DFT results

* monoclinic Cd5HgTe6 (100) in C2, 20.7 Å slab: r²SCAN surface energy 0.29 J/m2
* trigonal SiBiTe3 in P-31m: r2SCAN+rVV10 volume 33.8 Å³/atom
* monoclinic BaSr2Te3 in C2/c: HSE06 volume 39.6 Å³/atom
* BaCu8P4 in P-1, Au substituting for Cu (11-fold site), 1 in 16: r²SCAN substitution energy 0.64 eV
* Ag2ClF2 in Fddd, Se substituting for Cl, 1 in 6: r²SCAN density of states within about 0.4 eV of the Fermi level 0.506 states/eV per atom
* tetragonal InPO4 (indium orthophosphate) in I4_1/amd, Sn_In, 1 out of 6: PBEsol (remark: doubtful) net spin moment of the cell 0.108 μB, largest spin moment on one atom 0.035 μB
* trigonal WMoAl2N4 (11-20) in P3m1, 6.0 Å slab: HISS electron affinity 3.23 eV
* orthorhombic Y3Co in Pnma: MACE-MPA-0 (machine-learned potential) volume 26.0 Å³/atom
* CaHI (calcium hydride iodide), Sr_Ca in a sheet, x_Sr = 12.5%: PBEsol ionization energy 6.51 eV
* Ca2AgAuAs2 in P-6m2, (11-20) surface, 6.6 Å film: r2SCAN+SOC (remark: doubtful: it includes the strain energy of another functional's geometry) surface energy 0.93 J/m2
* monoclinic VTe3 in P2_1/m, two-dimensional (2D) nanosheet, thickness of 2 layers: rev-vdW-DF2 net moment 0.13 μB/atom
* CoTeI in C2/m: rVV10 energy of formation -0.27 eV/atom
* tetragonal Ti5WRu4 in P4/mmm: HSE12 density of states within about 0.2 eV of the Fermi level 0.273 states/eV per atom
* trigonal LaNi3GaB in P-31m, neutral B_Ni, 36-site supercell, all Δμ = 0 relative to the elemental phases: HSE06 (remark: doubtful: it includes the strain energy of another functional's geometry) defect formation energy 2.28 eV
* trigonal Sc6RuP2 in P31m, neutral Ru_P, calculated in a cell of 27 atoms: r²SCAN mean outward shift of the defect site's first shell of neighbours -0.057 Å, largest shift of a host atom 0.170 Å
* tetragonal Au4Cu (100) in I4/m, 6.4 Å slab: HSE06 work function 4.73 eV
* rhombohedral CsSbCl6 (caesium hexachloroantimonate) in R-3: r²SCAN lattice constant a 9.694 Å, lattice constant c 8.980 Å
* tetragonal LaTiIr2Ga (100) in I-4m2, 8.1 Å slab: optB88-vdW theoretical band gap 0.00 eV
* tetragonal FeGa3 (iron trigallide) in P4_2/mnm, Nb_Fe, 1 out of 8: BEEF-vdW (remark: doubtful: it includes the strain energy of another functional's geometry) substitution energy 1.48 eV
* tetragonal ScAlGe in P4/nmm, neutral Sc_i, 24-site supercell, all Δμ = 0 relative to the elemental phases: TM (remark: doubtful: it includes the strain energy of another functional's geometry) defect formation energy 4.48 eV
* In2AlP3 in Cm, (010) surface, 18.3 Å film: TASK ionization energy 5.64 eV
* tetragonal Ca2Pd3 in P4/mbm: MACE-MPA-0 (machine-learned potential) volume 21.4 Å³/atom
* cubic Rb2VBr6 in Fm-3m: PBEsol+DMFT largest lasting moment of a d shell in the paramagnet 1.115 μB, largest instantaneous moment of a d shell 1.754 μB
* orthorhombic ZnSiN2 in Pna21, Mo substituting for Si, 1 in 8: PBEsol net spin moment of the cell 2 μB, largest spin moment on one atom 1.035 μB
* tetragonal Ta3NbV2C6 in P4mm, neutral Vac_V (site 2 of 2), calculated in a cell of 48 atoms: r²SCAN density of states within about 0.4 eV of the Fermi level 0.362 states/eV per atom
* orthorhombic Sc2Se (100) in Pnma, 3.6 Å slab: vdW-DF3-opt1 (remark: doubtful: it includes the strain energy of another functional's geometry) surface energy 1.17 J/m2
* monoclinic Ti2TeSe6 in C2/m, two-dimensional (2D) nanosheet, thickness of 2 layers: HSE12 theoretical band gap 0.87 eV
* NiAuAgIn2 in P3m1, neutral B interstitial, 30-atom cell, from the pure elements: LDA (remark: doubtful: it includes the strain energy of another functional's geometry) defect formation energy 0.64 eV
* cubic FeZrF6: r²SCAN lattice constant a 8.108 Å; vs lab value: a = 8.086 Å (ordered ReO3 type, cubic, 298 K)
* hexagonal LaPdGa in P-6m2, neutral H_i, calculated in a cell of 36 atoms: HLE17 density of states within about 0.4 eV of the Fermi level 1.168 states/eV per atom
* tetragonal Pt3Al in P4/mbm, Cu_Pt (site 2 of 3), 1 out of 24: PBEsol density of states within about 0.4 eV of the Fermi level 0.486 states/eV per atom
* trigonal VW2TaS8 in P3m1, neutral Vac_W (site 2 of 2), 36-site supercell, all Δμ = 0 relative to the elemental phases: r2SCAN+D3(BJ) (remark: doubtful) defect formation energy 5.98 eV